Calculated properties

DFT (r2SCAN) gives ScHf2N (P-3m1) a mean atomic volume of 17 Å3/atom.

r2SCAN with the RPA's correction gives a neutral O vacancy in Sr2DySbO6 (P21/c) an O vacancy formation energy with RPA correction of 4.92 eV.